Computed values

Q: What does SOGGA give for Na2YAgI2Br4 (space group P1, #1)?
A: The volume is 32 Å³ per atom.

Q: What does PET-OMat-S (machine-learned potential) give for Na2CuAg3Cl6 (space group C2, #5) (remark: doubtful: the cell and its end members may not have kept one structure)?
A: The energy of mixing from CuAgCl2 and NaAgCl2 in the P-4m2 structure is -0.866 meV/atom.

Q: What does rVV10 give for WTiSe3Te (space group P3m1) (-1.5% biaxial strain in the (0001) plane) (remark: without LO-TO splitting)?
A: The highest zone-center phonon is 317 cm⁻¹.

Q: What does PBEsol give for K2FeGeTe4 (space group I-42m) (-1% uniaxial strain along [001]) (remark: without LO-TO splitting)?
A: The highest zone-center phonon is 244 cm⁻¹.

Q: What does LDA (VWN) give for TiSe (space group P6_3/mmc, #194) (+1% uniaxial strain along [0001])?
A: The computed band gap is 0.0 eV.

Q: What does PBEsol give for Pt2Cu3 (space group R-3m, #166) (-2.4% biaxial strain in the (0001) plane)?
A: The density of states within about 0.2 eV of the Fermi level is 0.344 states/eV per atom, the energy relative to the unstrained cell is 20.27 meV/atom and the mean in-plane stress, positive in tension is -11.39 GPa.

Task: estimate the HSE06 result for γ-Ge3N4 (space group Fd-3m).
Answer: lattice constant a 8.191 Å, density 6.622 g/cm³, mean distance to the nearest neighbour 1.915 Å, shortest distance from Ge to its first shell of neighbours 1.888 Å and longest distance from Ge to its first shell of neighbours 1.984 Å
Measurements on it find a = 8.213 Å (γ, spinel) and a density of 6.57 g/cm³ (γ, spinel).

Task: estimate the HSE06 result for GaSbNAs (space group Pmn2_1, #31).
Answer: computed smallest direct gap 1.126 eV and hole mass (harmonic mean over directions) 0.451 m_e

Q: What does PBEsol give for In6N2PAs3 (space group P3m1)?
A: The elastic Debye temperature is 249.1 K.

Task: estimate the HISS result for BaNiO3 (space group P6_3mc, #186) (-3% uniaxial strain along [11-20]).
Answer: computed smallest direct gap 3.530 eV

Q: What does HSE06 give for Ga2Al3PN4 (space group R3m)?
A: The formation energy is -0.8 eV per atom.

Q: What does optB88-vdW give for Ti2NbSn (space group P4/mmm) (remark: doubtful: it includes the strain energy of another functional's geometry)?
A: The formation energy is -0.2 eV per atom.

Task: estimate the PET-MAD-S 1.6 (machine-learned potential) result for LaPdAsF (space group P4/nmm) (remark: doubtful: it relaxed to a cell whose proportions differ from the given one's by over 8%).
Answer: lowest optical phonon at the zone centre (negative if imaginary) 76.07 cm⁻¹

Task: estimate the rVV10 result for Ga2TeSe (space group P-6m2, #187).
Answer: formation energy -0.4 eV per atom

Task: estimate the PET-OMat-S (machine-learned potential) result for D022 TaAl3 (-1.5% biaxial strain in the (100) plane).
Answer: lowest optical phonon at the zone centre (negative if imaginary) 173.9 cm⁻¹

Task: estimate the PBEsol result for Hf3N (space group R-3c, #167).
Answer: phonon-limited resistivity at 300 K 60 μΩ cm

Q: What does PBEsol+DMFT give for Ti2Ni2GeSi (space group P4mm, #99)?
A: The largest lasting moment of a d shell in the paramagnet is 0.099 μB, the largest instantaneous moment of a d shell is 1.619 μB and the mass enhancement of the quasiparticles is 1.293.

Q: What does r2SCAN give for PbZnS2 (space group Pmn2_1, #31)?
A: The computed band gap is 1.9 eV.

Q: What does rMS-RPBEl give for HfZnIn2 (space group P4/mmm, #123) (remark: doubtful)?
A: The mean Fermi velocity is 7.325 10⁵ m/s.

Task: estimate the HISS result for FePt2In (space group P4/mmm, #123) (remark: not the ground state).
Answer: computed band gap 0.0 eV

Q: What does HSE06 give for Co2ZrSi2 (space group Fmmm, #69)?
A: The computed band gap is 0.0 eV.

Q: What does r2SCAN give for In3GaTeS3 (space group Pm) (+1% biaxial strain in the (001) plane)?
A: The lattice constant a is 4.946 Å, the lattice constant b is 4.043 Å, the lattice constant c is 10.65 Å, the density is 4.977 g/cm³, the mean distance to the nearest neighbour is 2.514 Å and the shortest distance from Ga to its first shell of neighbours is 2.326 Å.

Q: What does HSE06 give for Ga5Al2P3Sb4 (space group R3m, #160) (at 4.5 GPa)?
A: The computed band gap is 0.3 eV.

Q: What does r2SCAN give for Pb2MgSSe2 (space group Imm2, #44)?
A: The lattice constant a is 4.091 Å, the lattice constant b is 5.957 Å, the lattice constant c is 12.61 Å, the density is 6.794 g/cm³, the mean distance to the nearest neighbour is 2.834 Å and the shortest distance from S to its first shell of neighbours is 2.651 Å.